First-principles data

According to MACE-MPA-0 (machine-learned potential), a neutral O interstitial in HfTiO4 in P-421m (24-atom cell, from the pure elements) has a formation energy of 1.38 eV.
According to PW91, a neutral boron monovacancy (VB) (site 1 of 2) in orthorhombic B4 Hf1 Mg1 in #47 (24-atom cell, from the pure elements) (remark: doubtful: it includes the strain energy of another functional's geometry) has a formation energy of 2.71 eV.